{"compound": "Ta at the Σ5 (001) twist grain boundary in fcc Ir", "system": "1.35 solute atoms per nm²", "method": "r²SCAN", "remark": "this method missed its lab check", "strongest-binding-site segregation energy, relative to the most stable site in bulk Ir (negative if bound) [eV]": -0.24}
{"compound": "interfacial diffusion of H along the Ti-terminated Ir(111)–TiN(111) coincidence boundary", "system": "coincidence-site match of 16:13 surface cells, θ = 13.9°, TiN strain 0.8%, 0.8%", "method": "RPBE", "remark": "the same calculation in r2SCAN missed its lab check; an idealized interface", "segregation energy from the energetically most favorable site in bulk iridium (negative if exothermic) [eV]": -0.72}